Calculated properties

Crystal; Space group; System; Method; Electronic DOS in a window of about ±0.4 eV centered on the Fermi energy [states/eV per atom]
hexagonal Nb5Si4; P6_3/mcm, no. 193; -; rev-vdW-DF2; 0.546
Ta3V4Sn; P4/mmm; neutral Sn vacancy, 32-atom cell; PBEsol; 1.246